Computed values

| formula | symmetry | system | functional | E_f [eV] |
|---|---|---|---|---|
| ordered Hf0.2Ti0.8N | R-3m | neutral Ti vacancy (V_Ti) (site 1 of 2), pure-element reservoirs, 40-atom supercell | MACE-MPA-0 (machine-learned potential) | 3.52 |